tetraindium tritelluride [Pnnm] by r2SCAN+rVV10 shifted to the HSE06 gap → computed optical absorption onset relative to Eg 0.04 eV, direct absorption onset at α = 10 μm⁻¹ 1.41 eV, direct optical absorption coefficient α at λ = 589 nm 34 per μm, maximum theoretical PV efficiency for a 0.5-micrometer-thick absorber (direct absorption only) 12.4 %